Simulation summary

ωB97M-V/SMD//B3LYP-D4 gives the aqueous cleavage of the Si-N bond of SiF3-N(SiH3)2 (a cluster model of silicon nitride) by NH2OH (by its O) (1 M etchant, 3 more waters treated explicitly, associative channel) (remark: this method missed its lab check) a ΔE_elec of the reactant complex vs. separated reactants of -31.8 kJ/mol, an electronic energy of TS1 (Si–O bond formation and H transfer) relative to the separated reactants of -19.6 kJ/mol, an Eel(INT1, adduct) − Eel(separated reactants) of -97.7 kJ/mol, an electronic energy ΔE of the second TS (transfer of 2 H) measured from the separated reactants of -27.6 kJ/mol, a ΔEel(separated reactants → adduct IM2) of -59.4 kJ/mol and a ΔEel(TS3, Si–O formation) vs. separated reactants of -46.6 kJ/mol.

ωB97M-V/SMD//B3LYP-D4 gives the Si–N scission of a water-solvated silicon nitride cluster (Si(NH₂)₂(OH)-N(SiH₃)₂) by HF in combination with the H₃O⁺ cation (with 3 extra water molecules treated explicitly, 1 mol L⁻¹ preassembled etchant, via an associative pathway) (remark: this method missed its lab check) a ΔE_elec of the reactant complex vs. separated reactants of -93.0 kJ/mol, an electronic energy of TS1 (Si–F bond formation and H transfer) relative to the separated reactants of -81.7 kJ/mol, an Eel(INT1, adduct) − Eel(separated reactants) of -129.1 kJ/mol, an electronic energy ΔE of the second TS (transfer of 2 H) measured from the separated reactants of -121.1 kJ/mol, a ΔEel(separated reactants → adduct IM2) of -180.7 kJ/mol and a ΔEel(TS3, Si–O formation) vs. separated reactants of -160.6 kJ/mol.

ωB97M-V/SMD//B3LYP-D4 gives the aqueous cleavage of the Si-N bond of Si(NH2)3-NHSiH3 (a cluster model of silicon nitride) by acetic acid (1 M etchant, 3 more waters treated explicitly, associative channel) (remark: this method missed its lab check) a ΔE_elec of the reactant complex vs. separated reactants of -52.0 kJ/mol, an electronic energy of TS1 (Si–O bond formation and H transfer) relative to the separated reactants of -27.3 kJ/mol, an Eel(INT1, adduct) − Eel(separated reactants) of -81.5 kJ/mol, an electronic energy ΔE of the second TS (transfer of 2 H) measured from the separated reactants of -49.7 kJ/mol, a ΔEel(separated reactants → adduct IM2) of -122.3 kJ/mol and a ΔEel(TS3, Si–O formation) vs. separated reactants of -70.3 kJ/mol.

ωB97M-V/SMD//B3LYP-D4 gives the oxidation of the Ge–Si linkage in the SiGe model compound Ge(OH)₂F–SiH₃ with AcOOH in H2O (3 additional explicit water molecules, 1 M etchant, stepwise oxidation) (remark: this method missed its lab check) a ΔE_elec of the reactant complex vs. separated reactants of -44.2 kJ/mol, an electronic energy of TS1 (Ge–O bond formation and H transfer) relative to the separated reactants of -21.0 kJ/mol, an electronic energy of the adduct intermediate relative to the separated reactants of -30.1 kJ/mol, an electronic energy of the second transition state relative to the separated reactants (Si-O forms, Ge-Si breaks, O-O breaks and H transfer) of 13.7 kJ/mol and a product complex (PC) electronic energy relative to infinitely separated reactants of -489.5 kJ/mol.

ωB97M-V/SMD//B3LYP-D4 predicts that Si-Si oxidation in SiH₂(OH)-Si(SiH₃)(GeH₃)₂ (SiGe model cluster) by H₂O₂(aq) (3 additional explicit water molecules, 1 M etchant, stepwise oxidation) (remark: this method missed its lab check) has a ΔE_elec of the reactant complex vs. separated reactants of -38.1 kJ/mol, a ΔEel(separated reactants → TS1, Si–O formation + 2 H transfers) of 12.3 kJ/mol, an Eel(INT1, adduct) − Eel(separated reactants) of 9.9 kJ/mol, an electronic energy ΔE of the second TS (transfer of 2 H) measured from the separated reactants of 10.1 kJ/mol, a ΔEel(separated reactants → adduct IM2) of -25.9 kJ/mol and an electronic energy of the third transition state relative to the separated reactants (Si-O forms, Si-Si breaks, O-O breaks and H transfer) of 30.6 kJ/mol.

ωB97M-V/SMD//B3LYP-D4 predicts that the cleavage of the Si–N bond of the silicon nitride cluster model Si(OH)₃-NH₂ by H₂SO₄ in aqueous solution (with 3 extra water molecules treated explicitly, 1 mol L⁻¹ preassembled etchant, via an associative pathway) (remark: this method missed its lab check) has a ΔE_elec of the reactant complex vs. separated reactants of -88.3 kJ/mol, an electronic energy of TS1 (Si–O bond formation and H transfer) relative to the separated reactants of -92.9 kJ/mol, an electronic energy of the adduct intermediate relative to the separated reactants of -119.7 kJ/mol, a ΔE‡_elec (separated reactants → TS2, Si–N bond rupture, 2 × H transfer) of -69.6 kJ/mol and a product complex (PC) electronic energy relative to infinitely separated reactants of -150.2 kJ/mol.

ωB97M-V/SMD//B3LYP-D4 predicts that the aqueous cleavage of the Si-H bond of Si(OH)-H on an edge of a ten-atom cage cut from silicon and capped with H, as on a (100) face (a cluster model of silicon) by water (+3 explicit H2O, pure H2O, associative) (remark: this method missed its lab check) has a ΔE_elec of the reactant complex vs. separated reactants of -37.3 kJ/mol, a ΔEel(separated reactants → TS1, Si–O formation + 2 H transfers) of 42.8 kJ/mol, an electronic energy of the adduct intermediate relative to the separated reactants of 32.1 kJ/mol, an electronic energy of the second transition state relative to the separated reactants (Si-H breaks and 2 H transfers) of 60.4 kJ/mol and a product complex (PC) electronic energy relative to infinitely separated reactants of -88.2 kJ/mol.

ωB97M-V/SMD//B3LYP-D4 gives Ta-O bond breaking by acid hydrolysis (H₃O⁺, aqueous) in the TaO(OH)₂-OTaO(OH)₂ cluster model of Ta₂O₅ (hydrolysis in 1 M etchant with 6 extra explicit solvent waters) (remark: this method missed its lab check; includes the metal's uptake of water; the metal may hold too few waters; forms with a further bridge, which can be much lower, were left out) a ΔE_elec of the reactant complex vs. separated reactants of -199.3 kJ/mol, a ΔE‡ for Ta–O cleavage relative to separated reactants of -95.7 kJ/mol and a product complex (PC) electronic energy relative to infinitely separated reactants of -140.1 kJ/mol.